| compound | symmetry | case | functional | remark | result |
|---|---|---|---|---|---|
| VN | P-6m2 | In migration by the vacancy mechanism, on V's site, paired with a vacancy of V | r2SCAN meta-GGA | a structure wasn't relaxed in its final electronic state | Bader charge of In (at the transition state) 1.53 e; magnetic moment of In (at the transition state) 0.04 μB; relaxation volume (at the transition state) 9.2 Å³; shortest In-N distance (at the transition state) 2.14 Å; shortest In-V distance (at the transition state) 2.67 Å |
| cubic NbC (columbium carbide) | #225 | vacancy-assisted In migration, substitutional on the C site, paired with V_C | r2SCAN meta-GGA | - | Bader charge of In (at the transition state) -0.14 e; magnetic moment of In (at the transition state) 0 μB; relaxation volume (at the transition state) 22.5 Å³; shortest In-C distance (at the transition state) 2.12 Å; shortest In-Nb distance (at the transition state) 2.51 Å |
| hydroxylated bixbyite In2O3(111), with 3.4 bridging OH per nm² | - | surface In atom (bonded to 5 O; 1.5 Å below the adsorbate-free surface's top heavy atom) beside the adsorbed product of the step O-GaMe2* + H2O → O-GaMe(OH)* + CH4 (earlier: GaMe3 binds at O-H and loses Me as CH4), coverage 0.56 per nm² | r2SCAN on r2SCAN+rVV10 geometries | the product may have lower forms | Bader charge of In (ground state) 1.88 e; Bader charge of In (with the core hole, counting its charge) 2.28 e |